Computed values

crystal, symmetry, functional, remark, result, measured
BiFeO3 (bismuth iron oxide), R3m, HSE06, -, net spin moment 1.00 μ_B/atom, "BiFeO3 (perovskite): saturation moment per atom 0.01 μB (in a saturating field, 5 K, weak ferromagnetism of canted antiferromagnet, epitaxial film, SQUID magnetometry)"
Al3GaIn4S12, R3, SevenNet-l3i5 (machine-learned potential), without LO-TO splitting, highest-frequency Γ mode without LO–TO splitting 346 cm-1, -